Computed values

MgRh2In (space group P4/mmm) by rev-vdW-DF2 => mean atomic volume 16 Å3/atom